Computed values

r2SCAN run on monoclinic La3 Pb4 Ru4 Si4 Y1 (Cm) finished: La–neighbour distance averaged over the 14 closest atoms = 3.373 Å, Y–neighbour distance averaged over the 14 closest atoms = 3.334 Å